Calculated properties

Li6PBi [P-6m2], +1.5% biaxial strain in the (0001) plane, other dimensions held by PET-OMAD-S (machine-learned potential) (remark: without LO-TO splitting) => top zone-centre optical mode 476 cm-1
monoclinic Mg2Ga2O5 [P2_1/m, No. 11] by SevenNet-l3i5+D3(BJ) (machine-learned potential) (remark: without LO-TO splitting) => top zone-centre optical mode 767 cm-1
tetragonal RhCd2 [P4/mmm, No. 123], +1.6% biaxial strain parallel to (001), zero out-of-plane strain by GGA-PBEsol (remark: without LO-TO splitting) => top zone-centre optical mode 212 cm-1
L12 Fe3Ga, -1.6% [001] uniaxial strain by GGA-PBE (remark: without LO-TO splitting) => top zone-centre optical mode 291 cm-1